DFT (PBEsol) run on NbV (space group Pm-3m), in the NbW lattice (remark: without LO-TO splitting) finished: highest optical phonon frequency at Γ = 214 1/cm
MACE-MPA-0+D3(BJ) (machine-learned potential) run on LiBiZr2O6 (space group Pmm2) (remark: without LO-TO splitting) finished: highest optical phonon frequency at Γ = 766 1/cm
DFT (PBEsol) run on L12 NbCo3 (remark: without LO-TO splitting) finished: highest optical phonon frequency at Γ = 267 1/cm
DFT (PBE) run on BaMnAsBi (space group I-4m2), in the BaMnSbBi lattice (remark: without LO-TO splitting) finished: highest optical phonon frequency at Γ = 182 1/cm
DFT (PBE) run on YScIn2N4 (space group Pmm2) (remark: without LO-TO splitting) finished: highest optical phonon frequency at Γ = 559 1/cm
PET-OMAD-S (machine-learned potential) run on RbYS2 (space group R-3m), +2% equibiaxial strain in (11-20), other strain components zero (remark: without LO-TO splitting) finished: highest optical phonon frequency at Γ = 257 1/cm
PET-OMAD-S (machine-learned potential) run on YGa2AlN4 (space group Pm) (remark: without LO-TO splitting) finished: highest optical phonon frequency at Γ = 754 1/cm
PET-MAD-S 1.6 (machine-learned potential) run on SbAlNP (space group R3m) (remark: without LO-TO splitting) finished: highest optical phonon frequency at Γ = 593 1/cm